Computed values

| compound | case | theory | remark | transition level above valence band of Ge (+1/0) [eV] |
|---|---|---|---|---|
| unsaturated bond on a Ge atom bonded to three other Ge atoms, close to the interface of GeO2 on Ge(001), model 2 | 0.0 Å into the Ge from interface 2 | HISS | one site in one model; one charge is only metastable; the same calculation in HSE06 failed its lab check on Si and SiC | -0.30 |